First-principles data

* 3R-TaSe2 [R3m]: r2SCAN+rVV10, for the best-conducting or the mean polarisation photon energy at which transitions between bands give an ε2 of 1 for the best-conducting or the mean polarisation 1.24 eV, energy of the lowest plasmon for the best-conducting or the mean polarisation 0.70 eV